Computed values

r²SCAN+rVV10 predicts that Mg$_{2}$Zn$_{3}$Se$_{5}$ (#119) has a magnetic moment per atom of 0.0 Bohr magnetons per atom.
r²SCAN predicts that Sc$_{6}$Pt$_{5}$Ge (#10) has a magnetic moment per atom of 0.0 Bohr magnetons per atom.
r²SCAN predicts that Ac$_{2}$H$_{3}$As$_{3}$O$_{9}$ (#62) has a magnetic moment per atom of 0.0 Bohr magnetons per atom.
r²SCANh predicts that kesterite Ag$_{2}$ZnSiSe$_{4}$ has a magnetic moment per atom of 0.0 Bohr magnetons per atom.
r²SCAN+rVV10 predicts that NdAg3Te3 (R-3) (remark: 4f moments left out) has a magnetic moment per atom of 0.0 Bohr magnetons per atom.
r²SCAN predicts that LaGeSb (#63) has a magnetic moment per atom of 0.0 Bohr magnetons per atom.
r²SCAN predicts that Ta$_{6}$MnAl$_{6}$ (#166) has a magnetic moment per atom of 0.0 Bohr magnetons per atom.
HSE gives M-type LuTaO$_{4}$ (#15) a magnetic moment per atom of 0.0 Bohr magnetons per atom.
r²SCAN predicts that Ba3PdAs2 (Pnma) has a magnetic moment per atom of 0.0 Bohr magnetons per atom.
r²SCAN gives K2Cu2ThSe4 (C2/m) a magnetic moment per atom of 0.0 Bohr magnetons per atom.
r²SCAN+U+rVV10 gives CuGeO3 (P21/c) (remark: the magnetic order is undecided) a magnetic moment per atom of 0.0 Bohr magnetons per atom.
r²SCAN+rVV10 predicts that Hf5O2 (C2/c) has a magnetic moment per atom of 0.0 Bohr magnetons per atom.
r²SCAN predicts that ScAsTe (#62) has a magnetic moment per atom of 0.0 Bohr magnetons per atom.
GGA-PBEsol gives Ca$_{16}$Sn$_{15}$SiO$_{48}$ (#2) a magnetic moment per atom of 0.0 Bohr magnetons per atom.
r²SCANh gives K$_{2}$AgAs (#63) a magnetic moment per atom of 0.0 Bohr magnetons per atom.
r²SCAN gives MoNi$_{5}$ (#12) a magnetic moment per atom of 0.0 Bohr magnetons per atom.
r²SCAN predicts that pyrophanite (MnTiO$_{3}$) (#148) has a magnetic moment per atom of 0.0 Bohr magnetons per atom.
r²SCAN gives Gd3Co4Ge4 (Immm) a magnetic moment per atom of 0.0 Bohr magnetons per atom.
r²SCAN gives YCu$_{4}$Al$_{8}$ (#139) a magnetic moment per atom of 0.0 Bohr magnetons per atom.
r²SCAN gives Ti$_{3}$Nb$_{3}$N (#227) a magnetic moment per atom of 0.0 Bohr magnetons per atom.
r²SCAN predicts that Fe$_{2}$CoSn (#216) has a magnetic moment per atom of 1.6 Bohr magnetons per atom.
GGA-PBEsol predicts that La$_{5}$Ge$_{3}$ (#193) has a magnetic moment per atom of 0.0 Bohr magnetons per atom.
rev-vdW-DF2 gives Sb$_{4}$Te$_{3}$Se$_{3}$ (#8) a magnetic moment per atom of 0.0 Bohr magnetons per atom.
GGA-PBEsol predicts that TlCu$_{4}$S$_{3}$ (#123) has a magnetic moment per atom of 0.0 Bohr magnetons per atom.
HSE predicts that HfSe2I2 (C2/m) has a magnetic moment per atom of 0.0 Bohr magnetons per atom.
B3LYP gives Cu16InAl15Se24S8 (P1) a magnetic moment per atom of 0.0 Bohr magnetons per atom.
r²SCAN predicts that GaCr$_{4}$Te$_{8}$ (#216) has a magnetic moment per atom of 0.9 Bohr magnetons per atom.
r²SCAN gives MgZn$_{2}$N$_{2}$ (#164) a magnetic moment per atom of 0.0 Bohr magnetons per atom.
r²SCAN+rVV10 predicts that Ba$_{2}$PBr (#166) has a magnetic moment per atom of 0.0 Bohr magnetons per atom.
HSEsol predicts that chalcopyrite ZnGeSb$_{2}$ (#122) has a magnetic moment per atom of 0.0 Bohr magnetons per atom.
r²SCAN gives Ba$_{5}$In$_{4}$Bi$_{5}$ (#104) a magnetic moment per atom of 0.0 Bohr magnetons per atom.
r²SCAN+rVV10 predicts that Ga$_{4}$SnAs$_{2}$Te (#121) has a magnetic moment per atom of 0.0 Bohr magnetons per atom.